Al2SiTe in I-42d, (110) surface, 14.7 Å film | PET-OMAD-S (machine-learned potential) | specific surface energy: 0.70 J m⁻²
MnFe2Co in Pmm2, (110) surface, 5.7 Å film | r2SCAN | ⟨dNN⟩: 2.410 Å | slab thickness between the outermost nuclei: 4.658 Å | shortest nearest-neighbor distance: 2.376 Å
rhombohedral Mg2Pb3S3Se2 in R3m | PET-OMAD-S (machine-learned potential) | E_form: -0.84 eV/atom
Zr2In9 in P-3, neutral In vacancy (10-fold site), 33-atom cell | r2SCAN | avg. 1NN radial relaxation around the defect (+ outward, − inward): -0.091 Å | maximum change in position of a host atom: 0.224 Å
tetragonal MgFeRh4Al2 in P4/mmm | r²SCAN+rVV10 | electronic DOS in a window of about ±0.4 eV centered on the Fermi energy: 0.208 states/eV per atom | spin polarization near EF: 5.68 % | highest spin moment of any atom: 3.430 μ_B
trigonal Y3PBi2 in P-3m1, neutral phosphorus-on-bismuth antisite, 24-atom cell, chemical potentials of the pure elements | r2SCAN | ΔEf: -1.06 eV
cubic WCr2 in Fd-3m, nickel atom occupying a chromium lattice site, 1/16 substitution | PBEsol | ΔE_sub: -0.20 eV
hexagonal CsCoF3 in P63/mmc, (11-20) face, 12.5-Å-thick slab | r2SCAN (remark: doubtful: the cell isn't fully relaxed) | ionization potential (IP): 4.31 eV
BiSbSeTe2, tin atom occupying an antimony lattice site in a sheet, 1/7 substitution | WC | ionization potential (IP): 4.79 eV
orthorhombic ordered LaP0.8As0.2 in Immm, (001) face, 10.6-Å-thick slab | PBEsol | specific surface energy: 1.30 J m⁻²
tetragonal Mg3RhAg2 in P4/mmm, (110) face, 11.2-Å-thick slab | rVV10 | electronic DOS in a window of about ±0.2 eV centered on the Fermi energy: 0.383 states/eV per atom
monoclinic Y6S3Te5Se in Cm | rev-vdW-DF2 | hole effective mass (harmonic mean over directions): 0.487 m₀ | excess enthalpy over a mechanical mixture of R3m Y2SSe2 and R3m Y2STe2: 11.79 meV per atom
In3Ga5Sb8 in Pmm2, As substituting for Sb (site 2 of 6), 1 in 16 | HSE06 | calculated largest Eg near the Fermi energy: 0.391 eV | calculated energy of the lowest unoccupied state relative to the highest occupied state: 0.391 eV
Sr2Pd in I4/mcm, (101) surface, 12.7 Å film | TASK | electronic DOS in a window of about ±0.2 eV centered on the Fermi energy: 0.489 states/eV per atom
YPd5Al2 in I4/mmm, (100) surface, 4.1 Å film | HSE06 | calculated electronic band gap: 0.00 eV
MoOI4 in I4/m | PBEsol+DMFT | largest local d moment surviving at long times in the paramagnet: 0.185 μ_B | maximum equal-time d-shell moment: 1.758 μ_B | quasiparticle mass enhancement: 1.083